DFT results

The reaction O-H* + Hf(NMe2)4 → O-Hf(NMe2)3* + HNMe2 (Hf(NMe2)4 = tetrakis(dimethylamido)hafnium) at a full inhibitor layer of 1,2,4-triazole (bound by triazole + OH* → C2H2N3* + H2O; 3.4 per nm²), less one molecule per cell, on amorphous SiO2 film surface with an areal OH density of 4.1/nm² (at a gas pressure of 10 Pa, in a 1.45 nm² simulation cell) was studied in transition-state theory on r²SCAN+rVV10 (remark: not checked against measurements; from a constrained structure, not a true saddle; one patch of a glass that a learned potential made; the slab has a lower form; with estimated vibrations), where its log10 of the net rate per site in s⁻¹ at 150 °C, ignoring competing reactions equals 4.1, its log10 of the net rate per site in s⁻¹ at 250 °C, ignoring competing reactions equals 4.1 and its log10 of the net rate per site in s⁻¹ at 350 °C, ignoring competing reactions equals 4.0.
The reaction Ru(EtCp)(NC4H4) → C11H12NRu* + H* (by C-H scission; Ru(EtCp)(NC4H4) = (ethylcyclopentadienyl)(pyrrolyl)ruthenium) at a full inhibitor layer of butanethiol (bound by BuSH → C4H9S* + ½ H2; 5.7 per nm²), less one molecule per cell, on bare (0001) face of ruthenium (at a gas pressure of 10 Pa, in a 1.57 nm² simulation cell) was studied in transition-state theory on optB88-vdW//r²SCAN+rVV10 (remark: not checked against measurements; an unconfirmed saddle; assumes that the H is carried off; with estimated vibrations), where its log10 of the net rate per site in s⁻¹ at 150 °C, ignoring competing reactions equals -7.0, its log10 of the net rate per site in s⁻¹ at 250 °C, ignoring competing reactions equals -6.0 and its log10 of the net rate per site in s⁻¹ at 350 °C, ignoring competing reactions equals -5.2.
Within transition-state theory on rev-vdW-DF2//r²SCAN+rVV10, the reaction N-H* + Si2Cl6 → N-SiCl3* + SiHCl3 on non-crystalline Si3N4 with 4.3 surface NH2 and 4.3 surface NH per square nanometer (at a gas pressure of 10 Pa, in a 1.16 nm² simulation cell) (remark: this method missed its lab check on sticking probabilities; a higher saddle may lie on the way; includes a surface proton's move; its edge-sharing tetrahedra may be unusually reactive; one patch of a glass that a learned potential made; the slab has a lower form; with estimated vibrations) is found to have a log10 of the net rate per site in s⁻¹ at 150 °C, ignoring competing reactions of 2.0, a log10 of the net rate per site in s⁻¹ at 250 °C, ignoring competing reactions of 1.3, a log10 of the net rate per site in s⁻¹ at 350 °C, ignoring competing reactions of 0.8 and a log10 of the net rate per site in s⁻¹ at 450 °C, ignoring competing reactions of 0.4.
Within transition-state theory on rev-vdW-DF2//r²SCAN+rVV10, the reaction MoCl5 → MoCl4* + Cl* at a full inhibitor layer of acetic acid (bound by AcOH + OH* → C2H3O2* + H2O; 6.7 per nm²), less one molecule per cell, on amorphous HfO2 film surface with an areal OH density of 6.7/nm² (at a gas pressure of 10 Pa, in a 1.19 nm² simulation cell) (remark: not checked against measurements; a higher saddle may lie on the way; an unconfirmed saddle; one patch of a glass that a learned potential made; other bonds change too; the product can fall back, so it assumes a further step that takes 1 s; with estimated vibrations) is found to have a log10 of the net rate per site in s⁻¹ at 250 °C, ignoring competing reactions of -25.4, a log10 of the net rate per site in s⁻¹ at 400 °C, ignoring competing reactions of -20.3 and a log10 of the net rate per site in s⁻¹ at 550 °C, ignoring competing reactions of -18.3.
Within transition-state theory on r²SCAN+rVV10, the reaction HfCp(NMe2)3 → Hf(C5H5)(NMe2)2* + NMe2* (HfCp(NMe2)3 = (cyclopentadienyl)tris(dimethylamido)hafnium) at a full inhibitor layer of benzaldehyde (bound by benzaldehyde → C7H5O* + ½ H2; 2.0 per nm²) on bare (110) face of tungsten (at a gas pressure of 10 Pa, in a 1.48 nm² simulation cell) (remark: not checked against measurements; from a constrained structure, not a true saddle; the final products' energy is unknown; the inhibitors move aside, over an unknown barrier; with estimated vibrations) is found to have a log10 of the net rate per site in s⁻¹ at 150 °C, ignoring competing reactions of -34.7, a log10 of the net rate per site in s⁻¹ at 250 °C, ignoring competing reactions of -29.4 and a log10 of the net rate per site in s⁻¹ at 350 °C, ignoring competing reactions of -25.8.
Within transition-state theory on rev-vdW-DF2//r²SCAN+rVV10, the reaction [C6H5N]H* + MoF6 → [C6H5N]MoF5* + HF at a full inhibitor layer of aniline (bound by aniline → C6H6N* + ½ H2; 4.5 per nm²), less one molecule per cell, on bare TiN(100) (1.78 nm² cell, gas at 10 Pa) (remark: not checked against measurements; from a constrained structure, not a true saddle; the adsorbed precursor is ionized, so this holds only at about one per cell; the top may be a constrained point on the way into the layer; with estimated vibrations) is found to have a log10 of the net rate per site in s⁻¹ at 250 °C, ignoring competing reactions of 4.2, a log10 of the net rate per site in s⁻¹ at 400 °C, ignoring competing reactions of 4.1 and a log10 of the net rate per site in s⁻¹ at 550 °C, ignoring competing reactions of 4.0.
Within transition-state theory on optB88-vdW//r²SCAN+rVV10, the reaction [C2F3O2]* + HfCp(NMe2)3 → NMe2* + [C2F3O2]Hf(C5H5)(NMe2)2* (HfCp(NMe2)3 = (cyclopentadienyl)tris(dimethylamido)hafnium) at a full inhibitor layer of CF3COOH (bound by CF3COOH → C2O2F3* + ½ H2; 6.1 per nm²), less one molecule per cell, on bare (111) face of copper (at a gas pressure of 10 Pa, in a 1.48 nm² simulation cell) (remark: not checked against measurements; from a constrained structure, not a true saddle; the adsorbed precursor is ionized, so this holds only at about one per cell; with estimated vibrations) is found to have a log10 of the net rate per site in s⁻¹ at 150 °C, ignoring competing reactions of -8.2, a log10 of the net rate per site in s⁻¹ at 250 °C, ignoring competing reactions of -7.1 and a log10 of the net rate per site in s⁻¹ at 350 °C, ignoring competing reactions of -6.3.
Within transition-state theory on r²SCAN+rVV10, the reaction SiH3Me → SiH2Me* + H* (SiH3Me = methylsilane) on unpassivated, adsorbate-free p(2x2) Si(100) with asymmetric surface dimers (at a gas pressure of 10 Pa, in a 1.18 nm² simulation cell) (remark: this method missed its lab check on sticking probabilities; a lower path may exist) is found to have a log10 of the net rate per site in s⁻¹ at 150 °C, ignoring competing reactions of 4.0, a log10 of the net rate per site in s⁻¹ at 250 °C, ignoring competing reactions of 3.5, a log10 of the net rate per site in s⁻¹ at 350 °C, ignoring competing reactions of 3.1 and a log10 of the net rate per site in s⁻¹ at 450 °C, ignoring competing reactions of 2.8.